Calculated properties

Compound & Space group & Theory & Lattice parameter along the a axis [angstrom] & Cell length c [angstrom] & ρ$_{calc}$ [g/cc] & Average nearest-neighbor distance [angstrom] & Sb–neighbour distance averaged over the 6 closest atoms [angstrom] \\
\hline
hexagonal Y$_4$Sb$_2$S$_3$ & #187 & PBEsol & 8.350 & 3.951 & 4.840 & 2.781 & 3.117 \\